A recoiling Ga atom in InGaAs2 (CuAu-ordered zinc blende structure, bonded to 4 As, 144-atom cell at 0 K, kicked about 3° off [001], 55° from pointing at a bonded neighbour, on a line that passes 1.9 Å from the As atom 4.6 Å ahead, one trajectory after a recoil of 14.3 eV) was studied in r2SCAN molecular dynamics, where its kinetic energy of the struck atom (at 6.6 fs) equals 13.65 eV, its kinetic energy of the struck atom (at 8.43 fs) equals 13.29 eV, its kinetic energy of the struck atom (at 12.17 fs) equals 12.42 eV, its kinetic energy of the struck atom (at 18.04 fs) equals 11.08 eV, its kinetic energy of the struck atom (at 26.37 fs) equals 9.83 eV and its kinetic energy of the struck atom (at 39.6 fs) equals 8.95 eV.
A recoiling Te atom in Sb2Te3 (tetradymite structure, bonded to 3 Sb, 140-atom cell at 0 K, at r2SCAN+rVV10's lattice, kicked about 3° off [11-20], 42° from pointing at a bonded neighbour, on a line that passes 0.2 Å from the Te atom 4.3 Å ahead, one trajectory after a recoil of 8.29 eV) was studied in r2SCAN molecular dynamics, where its kinetic energy of the struck atom (at 77.48 fs) equals 2.13 eV, its kinetic energy of the struck atom (at 120.87 fs) equals 0.42 eV, its kinetic energy of the struck atom (at 180.87 fs) equals 0.07 eV, its kinetic energy of the struck atom (at 263.37 fs) equals 0.08 eV and its kinetic energy of the struck atom (at 390.87 fs) equals 0.26 eV.
The Hf PKA in HfO2 (m-phase baddeleyite, axes a < b < c, monoclinic angle 99°, bound to 7 O, 192-atom cell, 0 K, struck atom sent about 3° off [001], 31° away from pointing at a bonded neighbour, impact parameter 1.1 Å relative to the O atom 1.8 Å in front, one simulation at a recoil energy of 39.1 eV) was studied in r2SCAN molecular dynamics, where its kinetic energy of the struck atom (at 93.3 fs) equals 1.75 eV, its kinetic energy of the struck atom (at 139.5 fs) equals 0.05 eV, its kinetic energy of the struck atom (at 205.9 fs) equals 0.13 eV, its kinetic energy of the struck atom (at 308.85 fs) equals 0.04 eV, its kinetic energy of the struck atom (at 462.59 fs) equals 0.26 eV and its kinetic energy of the struck atom (at 695.09 fs) equals 0.21 eV.